Crystal & Space group & Case & Theory & Remark & Result \\
\hline
CuAu-ordered Ga0.5Al0.5As & - & Pd substituting for Ga, chemically ordered alloy & HSE06 & less sure for a partly filled d or f shell & (+1/0) CTL above the VBM 0.24 eV; (+1/0) CTL below the CBM 1.60 eV; (0/−1) CTL above the VBM 0.67 eV; (0/−1) CTL below the CBM 1.18 eV; (−1/−2) CTL above the VBM 1.36 eV; (−1/−2) CTL below the CBM 0.49 eV \\
second intermediate (Int2) in aqueous F⁻ cleavage of the Si-N bond in the SiF3-N(CH3)2 SiCN cluster model & - & 3 further explicit waters, etchant at 1 mol/L, associative path; at this point: adduct & B3LYP-D4/C-PCM & - & internuclear distance of the scissile Si–N bond to the leaving group 1.839 Å; new Si–O bond length 1.961 Å; entering group–reaction centre–leaving group bond angle 88 deg \\
near-interface Si dangling bond (back-bonds: 2 Si, 1 O) + S, HfO2/SiO2/Si(001) & - & 0.5 Å from the bottom SiO2/Si(001) interface (interface 4), on the Si side & HSE06 & one site in one model; the passivant also bonds to other atoms; its rebonding leaves an atom further out short of a bond & total spin moment in charge state +1 0.00 μB; d(S–Si), shortest bond of the S atom, q = +1 2.144 Å; IAO partial charge on S (charge state +1) -0.39 e \\
the aqueous cleavage of the Si-N bond of Si(NH2)2(OH)-NHSiH3 (a cluster model of silicon nitride) by water (helped by HF) & - & 3 further explicit waters, etchant at 1 mol/L, associative path & ωB97M-V/C-PCM//B3LYP-D4 & this method missed its lab check; probably overstates the barrier, as another protonated group would leave first; ωB97M-V's Si-N barriers are far below those from measured etch rates & activation free energy at 25 °C (largest rise from the reactants or any earlier minimum, on or off the pathway) 71.6 kJ mol⁻¹; log10 of the Eyring rate constant per bond (s⁻¹) at 25 °C and 1 M etchant 0.3 \\
Ag & Fm-3m & Pt on Ag's site at the 1/2⟨110⟩ edge dislocation, Burgers vector 1/2⟨110⟩, line along ⟨112⟩, glide plane (111), one defect per 9.9 Å of line & r2SCAN on PBEsol geometries & this method missed its lab check & binding energy to the dislocation (positive = attractive) 0.02 eV \\
Cu2O & Pn-3m & interstitial Ca, in the lowest form on its migration path & HSE06 & a rival form or path lies close; not checked against measurements & relaxation volume of the defect with charge +2, electron chemical potential at the VBM 12.8 Å^3; relaxation volume for q = +2, EF at the CBM 20.4 Å^3 \\
V_O near the interface of m-HfO2 (001) over amorphous SiO2 & - & distance from interface 1 into the amorphous SiO2: 2.0 Å & TASK & one site in one model; a metastable level in HSE06; the same calculation in HSE06 missed its lab check & (+2/+1) charge transition level above the VBM of monoclinic HfO2 3.45 eV \\
GaN(0001):F (3 F per 4 top Ga) & - & reaction GaBr* + F* + HBr(g) → GaBr2* + HF(g) at a top Ga atom (originally bonded to 3 N and 3 F), A = 1.40 nm² per surface cell & HSE06-D3(BJ)//r2SCAN+rVV10 & not checked against measurements; a state may be metastable; the polar slab has an unscreened field & ΔE_rxn for the ligand-uptake step -0.82 eV \\
Zn_6 cluster on W(110) with a 1/2 ML (2×1) O overlayer in threefold hollows & - & most stable horizontal arrangement & r2SCAN+rVV10 & the flat form isn't level & shortest Zn-Zn internuclear distance in the cluster 2.52 Å; minimum distance to surface O atoms 2.21 Å; sum of the Bader charges of the cluster atoms 0.85 e; total Hirshfeld spin moment of the cluster 0.0 μB; adhesion energy of the cluster to the support, without cluster relaxation energy (positive = attractive) 7.35 eV \\
HfC & Fm-3m, No. 225 & under [111] uniaxial tensile stress & r2SCAN & - & transverse strain ε_[1-10] under an applied tensile strain of 15% -2.0 % \\
monoclinic HfO2 & P21/c & Sr on Hf's site next to interstitial Cu, in its lowest form at each charge & r2SCAN & not checked against measurements & relaxation volume of the defect with charge -1, electron chemical potential at the VBM 17.1 Å^3; relaxation volume for q = -1, EF at the CBM 16.2 Å^3; gradient of formation energy against tensile biaxial strain, (001) plane, charge -1, p-type limit (EF at VBM) -411 meV/%; linear coefficient of E_f(ε) for uniaxial stress in the [100] direction, ε > 0 in tension, charge state -1, εF at the VBM -148 meV/% \\
Si2CN4 & Aea2 & interstitial Cl, in the growth that favours it most, with chemical potentials relative to the elements of -1.2 eV for Cl & r2SCAN with HSE06 band edges & a lower state may be missing; not checked against measurements & formation energy (charge -2, Fermi level at VBM) 11.01 eV \\
BN & - & B primary knock-on atom (PKA), hexagonal BN structure, atom with 3 N neighbours, 192 atoms at 0 K, lattice from r2SCAN+rVV10, recoil direction [0.37 -1 0.63 0.62] (58° from a bond), passing 0.6 Å from the N atom 4.1 Å along the path, one run with a 39.1 eV recoil & PBEsol on r2SCAN geometries & not checked against measurements; run without spin, though a magnetic state lies lower & stored energy of the relaxed damage 15.19 eV \\
TaC & Fm-3m, No. 225 & freestanding (100) thin film (t = 2.23 nm), 10-layer slab & RPBE on rescaled r2SCAN geometries & - & electronic density of states at the Fermi energy, N(EF) 0.292 states/(eV atom) \\
alpha-Al2O3 & - & complex of C substituting for O and Zn substituting for Al, charge -1, spin 1, about C1 symmetry, nucleus: Al with 5 O at 1.86 to 1.97 Å and 1 C at 2.07 Å, 2.07 Å from the atom with the most spin & r2SCAN on HSE06 geometries & - & aluminum-27 nuclear quadrupole coupling eQV_zz/h -3.73 MHz; integrated spin magnetization in the atom's Voronoi volume 0.056 electrons \\
4H-SiC & - & complex of S substituting for C and vanadium substituting for Si, 4H polytype, charge +2, spin 1/2, on the quasi-cubic site of C and the quasi-cubic site of Si, about Cs symmetry, nucleus: V with 4 C at 1.88 to 2.33 Å, 1 S at 2.38 Å and 1 Si at 2.61 Å, part of the defect and with the most spin & HSE06 & - & integrated spin magnetization in the atom's Voronoi volume 0.985 electrons; PAW-sphere s spin population of the atom 0.007 electrons; integrated d spin density inside the atomic PAW sphere 0.953 electrons \\
ruthenium (0001) (clean starting surface, added chlorine coverage 1.3 nm⁻²) & - & recoil ejection of RuCl from the surface, kick along the outward normal to the group fragment of 1 Ru and 1 Cl as a whole with ligands that it shared with its neighbours, which has 9 Ru-Ru and 2 Cl-Ru bonds to the surface and whose Ru lies 1.95 Å below the highest atom, 0.76 nm² cell at 0 K, one trajectory after a recoil of 8.844 eV & r2SCAN molecular dynamics & - & kinetic energy of the fragment of 1 Ru and 1 Cl along the normal (at 15.64 fs) 7.61 eV; kinetic energy of the fragment of 1 Ru and 1 Cl along the normal (at 32.31 fs) 6.15 eV; kinetic energy of the fragment of 1 Ru and 1 Cl along the normal (at 50.37 fs) 4.80 eV; kinetic energy of the fragment of 1 Ru and 1 Cl along the normal (at 71.49 fs) 3.46 eV; kinetic energy of the fragment of 1 Ru and 1 Cl along the normal (at 94.24 fs) 2.35 eV; kinetic energy of the fragment of 1 Ru and 1 Cl along the normal (at 124.44 fs) 1.35 eV \\
ordered Hf0.5Zr0.5O2 & Pc, No. 7 & complex of C substituting for O and N substituting for O, polar orthorhombic phase, Hf and Zr in alternate (001) planes, charge 0, spin 1/2, on the O site with 2 Hf and 2 Zr at a mean 2.19 Å and the O site with 2 Hf and 2 Zr at a mean 2.19 Å, about C1 symmetry, nucleus: Zr with 6 O at 2.01 to 2.77 Å, 1 N at 2.17 Å and 1 C at 2.20 Å, 2.2 Å from the atom with the most spin & HSE06 & - & CQ(⁹¹Zr) 64.5 MHz; ηQ 0.27; integrated spin magnetization in the atom's Voronoi volume 0.006 electrons; PAW-sphere s spin population of the atom -0.001 electrons; integrated d spin density inside the atomic PAW sphere 0.002 electrons \\
α-cristobalite SiO2(101) with 4.9 single silanols per nm² & - & band of the Zr-O stretch of OH bonded to Zr (the lower in wavenumber of 2 such; 2 modes per cell) at the reacting site before the step Zr-O-H* + Hf(NMe2)4 → Zr-O-Hf(NMe2)3* + HNMe2 (earlier: ZrCl4 binds at O-H and loses Cl as HCl, then H2O replaces the grafted group's Cl with OH, releasing HCl (three times)), 1.6 nm² cell & PBEsol & - & average length of the bonds undergoing the stretching vibration 2.032 Å \\
amorphous In-Ga-Zn-O (In:Ga:Zn = 1:4:1) & - & O atom (bonded to 1 In and 2 Ga; 2.68 Å from the defect) at an O vacancy (charge 0; the missing O was bonded to 1 In and 2 Ga; nearest metals Ga at 1.8 Å, In at 1.8 Å, Ga at 2.6 Å, Ga at 3.3 Å and Ga at 3.3 Å) & r2SCAN & not checked against measurements; a learned potential made the glass; with the core hole its sign may differ & O 1s XPS binding energy shift (initial-state approximation) referenced to the mean of all O sites in the defect-free film -0.60 eV; O 1s BE shift (initial state only, same atom, defective minus pristine) 0.22 eV \\
amorphous In-Ga-Zn-O (In:Ga:Zn = 1:3:6) & - & O atom (bonded to 1 In, 1 Ga and 1 Zn; 3.06 Å from the defect) at an O vacancy holding one H (charge +1; as H on metal; the missing O was bonded to 1 Ga and 3 Zn; nearest metals Zn at 1.7 Å, Zn at 2.1 Å, Ga at 2.7 Å, Zn at 2.7 Å and Ga at 3.5 Å) & LAK on r2SCAN geometries & such values missed their lab check; a learned potential made the glass & ¹⁷O quadrupole coupling constant (C_Q) 4.14 MHz \\
the reaction CH3NH2* → CH3* + NH2* on Mo/Si-terminated tetragonal MoSi2(110) & - & - & rev-vdW-DF2 & - & length of the breaking C-N bond in the transition state 1.98 Å; imaginary frequency of the transition state (magnitude, rigid slab) 724 cm^-1; Bader charge on the adsorbate in the transition state (net) -0.30 e; ZPE(TS) − ZPE(reactant state) -0.15 eV \\
baddeleyite (ZrO2) & - & complex of C substituting for O and Cl substituting for O, charge 0, spin 1/2, on the O site with 4 Zr at a mean 2.21 Å and the O site with 3 Zr at a mean 2.09 Å, about C1 symmetry, nucleus: Zr with 6 O at 2.03 to 2.22 Å and 1 Cl at 2.44 Å, 4.71 Å from the atom with the most spin & r2SCAN on HSE06 geometries & this charge is never the stable one; the sign means little, as η is near 1 & CQ(⁹¹Zr) -23.2 MHz \\
gaseous MoO2(NEtMe) & - & name: (ethylmethylamido)dioxomolybdenum & G0W0@ωB97X-D3(BJ)//ωB97X-D3(BJ) & not checked against measurements & EB of occupied level 13 (numbered from the HOMO, degenerate levels grouped) 14.4 eV; EB of occupied level 14 (numbered from the HOMO, degenerate levels grouped) 15.3 eV; EB of occupied level 15 (numbered from the HOMO, degenerate levels grouped) 16.2 eV; EB of occupied level 16 (numbered from the HOMO, degenerate levels grouped) 16.6 eV; EB of occupied level 17 (numbered from the HOMO, degenerate levels grouped) 16.8 eV; EB of occupied level 18 (numbered from the HOMO, degenerate levels grouped) 20.3 eV \\